Calculated properties

Formula; System; Theory; Remark; Result
reaction hfac* → CHC(CF3)O* + CF3CO* on Ir(100); hfac: hexafluoroacetylacetonate; rev-vdW-DF2; not checked against measurements; reaction energy E_rxn, non-interacting separate adsorbates -0.63 eV
Si0.5Ge0.5(100)-(2×1), with one Cl on each dimer atom; "etch step (*Si)GeCl3 + *Ge-Cl → *Si + *Ge + GeCl4(g) (GeCl4 leaving, with a neighbour's Cl; once the site has reacted with 2 Cl2), at the Ge that starts bonded to Cl at 2.18, Cl at 2.18, Cl at 2.19, Cl at 2.78 and Si at 2.53 Å, whose 2.53 Å bond breaks, 1.22 nm² cell"; r2SCAN+rVV10; "this method missed its lab check on desorption; includes the strain of a crowded layer; may include the relief of strain in an etched pit; one random arrangement of the alloy"; "reaction energy for infinitely separated products -0.51 eV; desorption energy E_des of the volatile product 0.26 eV"
reaction O2* → 2 O* on Rh(211) precovered with 1.7 hfac per nm²; 1.78 nm² cell, hfac: hexafluoroacetylacetonate; optB88-vdW//rev-vdW-DF2; "not checked against measurements; the layer has a lower arrangement that the search missed; the search may have missed a lower arrangement of the layer"; reaction energy E_rxn, non-interacting separate adsorbates -2.60 eV
ScF3(100) at its fivefold site; ligand transfer F* + HBr → Br* + HF, which hands Br to a top Sc atom (originally bonded to 5 F), 1.62 nm^2 surface supercell; ωB97M-V//r2SCAN+rVV10; not checked against measurements; "reaction energy ΔE = E(separated products) − E(separated reactants) -0.09 eV; reaction energy before product desorption, relative to the separated reactants -0.38 eV; ΔE_des of the gaseous product 0.29 eV"
InF3(01-12); "ligand transfer F* + TiCl4 → Cl* + TiFCl3, which hands Cl to a top In atom (originally bonded to 6 F; already with 2 Cl in place of as many F), 1.17 nm^2 surface supercell"; rev-vdW-DF2//r2SCAN+rVV10; "not checked against measurements; the ligand ends on another atom"; reaction energy ΔE = E(separated products) − E(separated reactants) -0.26 eV
reaction Hf(NH3)Cp2Cl2* → HfCp2Cl2* + NH3* on Hf/N-terminated HfN(100); -; optB88-vdW//rev-vdW-DF2; this method puts whole depositions too far uphill; reaction energy E_rxn, non-interacting separate adsorbates -0.91 eV
α-cristobalite SiO2(101) surface with a single-silanol density of 4.9 nm⁻²; "reaction O-Mn(C5H5)* + H2 → O-MnH* + CpH (co-reactant's ligand exchange; following O-H* + MnCp2 → O-Mn(C5H5)* + CpH; the grafted Mn is bonded to one O and one OH of the surface), periodic surface cell, 1.63 nm²"; HSE06-D3(BJ)//r2SCAN+rVV10; "not checked against measurements; a second program differs on some of this step's energies; the reference surface isn't in its lowest form; the reference surface relaxed to a lower form"; "net reaction energy including product desorption, from separated reactants to separated products 1.12 eV; reaction energy ΔE, separated reactants → adsorbed products (before desorption) 0.41 eV; energy of desorption of the gaseous product 0.70 eV"
dissociation of adsorbed Zr(CH3)F3 into adsorbed ZrF3 and CH3 on the Al-terminated (110) surface of D0₂₃ ZrAl3; -; optB88-vdW//rev-vdW-DF2; this method puts whole depositions too far uphill; reaction energy E_rxn, non-interacting separate adsorbates 0.57 eV
amorphous MgAl2O4; reaction Al-O + HF → Al-F + H-O of one molecule with one Al-O bond, mean over 3 typical bonds; r2SCAN on r2SCAN+rVV10 geometries; "the same calculation in r2SCAN+rVV10 missed its lab check on reaction energies; a learned potential made the glass; the search is unsure in glasses with a metal; many such bonds gave no path; at some sites the attacked bond doesn't fully break; at some sites it includes a lasting rearrangement of the glass"; E(product) − E(empty glass) − E(free molecule) -0.29 eV
a-GeSe; reaction Ge-Ge + CH3OH → Ge-OCH3 + H-Ge of one molecule with one Ge-Ge bond, averaged over 3 representative bonds; PBE0-D3(BJ) on r2SCAN+rVV10 geometries; "the same calculation in r2SCAN+rVV10 missed its lab check on reaction energies; a learned potential made the glass; many such bonds gave no path; at some sites the attacked bond doesn't fully break; at some sites it includes a lasting rearrangement of the glass"; E(product) − E(empty glass) − E(free molecule) 1.24 eV
otherwise clean silicon (001) surface with (2×1) terraces separated by rebonded SB steps; "reaction SiH2CH3* → SiH2* + CH3* (decomposition of an adsorbed fragment; the group's CH3 moves to a surface Si atom that is two bonds from its site, and its Si atom bonds to a surface Si atom that is bonded to its site) at two neighbouring rebonded atoms at a step's foot (Si-SiH2CH3 and Si-H), periodic surface cell, 4.73 nm²"; r2SCAN+rVV10; "not checked against measurements; a bare dimer is flat rather than buckled in some state; its electronic state is in doubt; the steps were kept buckled, though a level form with spins is lower in some methods"; "net energy change on reaction, ΔE -0.73 eV; ΔE_r (product at best site found) -0.96 eV"
reaction SiN(CH3)2* + H* → HN(CH3)2* + Si* on Ni/Si-terminated NiSi(010) (axes b < a < c); -; RPBE//rev-vdW-DF2; not checked against measurements; reaction energy E_rxn, non-interacting separate adsorbates 0.10 eV
the reaction CH3CH2OH* → CH3CHOH* + H* on Ru(0001) precovered with 11.8 F per nm²; 1.02 nm² cell; rev-vdW-DF2; "not checked against measurements; includes a transfer of charge that depends on the cell, and is probably overstated"; reaction energy E_rxn, non-interacting separate adsorbates 0.39 eV
SiH3F(ads) → SiH3(ads) + F(ads) on clean Si-terminated ZrSi2(021), axes c < a < b; -; rev-vdW-DF2; not checked against measurements; reaction energy E_rxn, non-interacting separate adsorbates -1.04 eV
SiBr2Cl* → SiBrCl* + Br* on the Si-terminated Mo5Si3(110) surface; -; rev-vdW-DF2; not checked against measurements; reaction energy E_rxn, non-interacting separate adsorbates -1.00 eV
RhF3* dissociation to RhF2* and F* on the Al/Rh-terminated RhAl(110) surface at a preadsorbed Cl coverage of 3.0 nm⁻²; cell cross-section 1.01 nm^2; r2SCAN+rVV10//rev-vdW-DF2; this method puts whole depositions too far uphill; reaction energy E_rxn, non-interacting separate adsorbates -0.36 eV
the reaction Co(tmeda)(C2H5)Cl* → Co(tmeda)Cl* + C2H5* on Co(0001); tmeda: tetramethylethylenediamine; RPBE//rev-vdW-DF2; "this method puts whole depositions too far uphill; a pose with a barely broken bond is lower"; reaction energy E_rxn, non-interacting separate adsorbates -0.41 eV
the reaction Al(CH3CH(CH2)CH3)2* + RuCl4* → Al(CH3CH(CH2)CH3)2Cl* + RuCl3* on Al/Ru-terminated RuAl(110); -; optB88-vdW//rev-vdW-DF2; this method puts whole depositions too far uphill; reaction energy E_rxn, non-interacting separate adsorbates 0.18 eV
otherwise clean InN(10-10) surface; reaction Cl* + H* → HCl(g) (recombinative desorption) at two bonded surface atoms (In-Cl and N-H), periodic surface cell, 1.61 nm²; r2SCAN+rVV10; not checked against measurements; "energy of reaction to the separated products 3.28 eV; E_rxn, adsorbed final state, no desorption 2.79 eV; energy of desorption of the gaseous product 0.49 eV"
bare bixbyite In2O3(111); ligand transfer O* + MoF6 → O-MoF5* + F*, which hands F to a top In atom (originally bonded to 5 O), 1.78 nm² cell; HSE06-D3(BJ)//r2SCAN+rVV10; "not checked against measurements; the ligand ends on another atom"; energy of the product relative to the separated reactants -2.10 eV
a-SiCN:H (21 at.% H, Si46N32C26H28); reaction Si-H + HBr → Si-Br + H2 of one molecule with one Si-H bond, at one 1.49 Å bond picked for a low transition state, with the attacked Si bonded to H at 1.49, N at 1.81, C at 1.94 and C at 2.13 Å, and the leaving H to 1 Si; PBE0-D3(BJ) on r2SCAN+rVV10 geometries; "the same calculation in r2SCAN+rVV10 missed its lab check on reaction energies; the glass is a bond-switching model; this glass's gap and easiest reactions may be those of defects"; ΔE_rxn (vs. free molecule + empty glass, by-product removed to the gas phase, negative = favourable) -0.84 eV
the reaction SiF3N(CH3)2* → SiF2N(CH3)2* + F* on Si/Ti-terminated Ti5Si3(0001); -; RPBE//rev-vdW-DF2; "not checked against measurements; the program warned about an electronic state"; reaction energy E_rxn, non-interacting separate adsorbates -1.37 eV
surface reaction SiCl2_ad → SiCl_ad + Cl_ad on Si-terminated Mo3Si(110) in the presence of 8.9 coadsorbed C per nm²; cell cross-section 1.35 nm^2; r2SCAN+rVV10//rev-vdW-DF2; "not checked against measurements; the surface itself rearranges; an adsorbed state may be short-lived; the layer rearranges into a higher form than its reference, and a lower one may exist; may include a further rebuilding of the surface"; reaction energy E_rxn, non-interacting separate adsorbates -0.18 eV
decomposition of CH3NC(CH3)N* to CH3CNCH3* and N* on the Sc/Si-terminated (010) surface of ScSi indexed with c < a < b; -; rev-vdW-DF2; not checked against measurements; reaction energy E_rxn, non-interacting separate adsorbates 0.52 eV
the reaction CH2CHCHO* + O* → CH2CHCO* + OH* on Ni(111); -; optB88-vdW//rev-vdW-DF2; not checked against measurements; reaction energy E_rxn, non-interacting separate adsorbates 0.27 eV
a-La2Hf2O7; reaction Hf-O + NH3 → Hf-NH2 + H-O of one molecule with one Hf-O bond, at one typical bond; PBE0-D3(BJ) on r2SCAN+rVV10 geometries; "the same calculation in r2SCAN+rVV10 missed its lab check on reaction energies; a learned potential made the glass; the search is unsure in glasses with a metal; the attacked bond doesn't fully break"; E(product) − E(empty glass) − E(free molecule) 1.67 eV
silicon oxycarbide (amorphous, 9 at% C, 0 at% H, model formula Si42C10O64); reaction Si-C + CH3OH → Si-OCH3 + H-C of one molecule with one Si-C bond, scissile bond 1.94 Å, one site picked for a low-lying TS, Si reaction center bound to 3 O and 1 C, departing C bound to 4 Si at 106°, 110° and 114° from the scissile bond; PBE0-D3(BJ) on r2SCAN+rVV10 geometries; "the same calculation in r2SCAN+rVV10 missed its lab check on reaction energies; the glass is a bond-switching model"; E(product) − E(empty glass) − E(free molecule) -1.25 eV
reaction AlCpCl2* → AlCpCl* + Cl* on Al/Cu-terminated η2-CuAl(001) (axes b < c < a); -; RPBE//rev-vdW-DF2; this method puts whole depositions too far uphill; reaction energy E_rxn, non-interacting separate adsorbates 0.03 eV
(111) surface of palladium carrying 1.0 Br per nm² on the terrace; etch step *PdBr + *Br → PdBr2(g) (the Pd is an adatom, and takes Br from the terrace), 1.05 nm^2 surface supercell; rev-vdW-DF2//r2SCAN+rVV10; "not checked against measurements; another form of the site takes a further ligand with no barrier; its electronic state is in doubt; the open-shell product is less sure"; E_rxn to the isolated products 3.83 eV
decomposition of SiH3CH3* to SiH2CH3* + H* on Co/Si-terminated CoSi(100) preloaded with 1.9 (EtCp)/nm²; cell cross-section 1.56 nm^2; optB88-vdW//rev-vdW-DF2; "not checked against measurements; it may split as it lands"; reaction energy E_rxn, non-interacting separate adsorbates -0.25 eV
the reaction AlCpCl2* → AlCl2* + (Cp)* on Al/Cu-terminated θ-CuAl2(101); -; optB88-vdW//rev-vdW-DF2; this method puts whole depositions too far uphill; reaction energy E_rxn, non-interacting separate adsorbates 0.25 eV
a-Ta2O5; reaction Ta-O + HCl → Ta-Cl + H-O of one molecule with one Ta-O bond, one scissile bond of 2.01 Å selected for a low-lying transition state, with 5 O around the target Ta and 3 Ta around the leaving O, whose other bonds are at 100° and 141° to it; PBE0-D3(BJ) on r2SCAN+rVV10 geometries; "the same calculation in r2SCAN+rVV10 missed its lab check on reaction energies; a learned potential made the glass; the search is unsure in glasses with a metal; the attacked bond doesn't fully break"; E(product) − E(empty glass) − E(free molecule) 0.15 eV